First-principles data

When the protolysis ZnCl2 + CH3CH(CH3)OH → Zn(CH3CH(CH3)O)Cl + HCl (gas phase) is calculated with ωB97X-D3(BJ), the Zn-O distance (new bond in the first product) is 1.77 Å, the Zn-O Mayer bond order (new bond in the first product) is 0.97, the Hirshfeld charge on the Zn in the first product is 0.58 e, the H-Cl distance (new bond in the second product) is 1.28 Å and the H-Cl Mayer bond order (new bond in the second product) is 0.99.
When the second intermediate in the aqueous cleavage of the Zn-O bond of Zn(OH)(H2O)2-OZn(OH)(H2O)2 (a cluster model of an oxide of In, Ga, Zn or Sn, such as IGZO or ITO) by HF2⁻ (3 further explicit waters, etchant at 1 mol/L, a path on which the metal first binds the new group; at this point: with the bond whole and a new group other than water on the metal) is calculated with B3LYP-D4/C-PCM, the Zn-O distance (bond to the leaving group) is 1.974 Å.